Task: estimate the DFT-r2SCAN result for TaAu2Zn in P4/mmm.
Answer: absorption cross section per unit volume of a small sphere in water from 400 to 700 nm 21 μm²/μm³ and absorption cross section per unit volume of a small sphere in water from 700 to 1350 nm 4.2 μm²/μm³